{"compound": "orthorhombic MgPtSi(3 0 1) surface", "space_group": "Pnma, #62", "method": "DFT-r2SCAN", "WF [eV]": 3.9}
{"compound": "orthorhombic B4VW2(1 1 0) surface", "space_group": "Immm, #71", "method": "DFT-r2SCAN", "WF [eV]": 4.7}
{"compound": "CaHf2Be3", "space_group": "R-3m", "system": "(0001) surface", "method": "DFT-r2SCAN", "WF [eV]": 2.8}
{"compound": "MnGa6", "space_group": "P21/m", "system": "(10-1) surface", "method": "DFT-r2SCAN", "WF [eV]": 4.2}
{"compound": "MoTe", "space_group": "P63/m", "system": "(13-40) surface", "method": "DFT-r2SCAN", "WF [eV]": 5.1}
{"compound": "ScNb2C3", "space_group": "P-3m1", "system": "(01-12) surface", "method": "DFT-r2SCAN", "WF [eV]": 3.8}
{"compound": "AgSn3Te4", "space_group": "Pm-3m", "system": "(110) surface", "method": "DFT-r2SCAN", "WF [eV]": 4.6}
{"compound": "RhIr3Si2", "space_group": "P21/m", "system": "(013) surface", "method": "DFT-r2SCAN", "WF [eV]": 5.1}